[r2SCAN+D3(BJ)] gray arsenic, two-dimensional (2D) nanosheet, N = 3 layers: mean distance to the nearest neighbour = 2.492 Å, mean spacing of the layers = 3.911 Å